Calculated properties

At the DFT-PBEsol level, tetragonal Fe2BaPAs (I4mm, #107) (uniaxial strain ε = -1.5% along [100]) shows a volume of 17.9 Å³/atom.
According to r2SCAN+rVV10, chair graphane (CH) has a volume of 6.3 Å³/atom.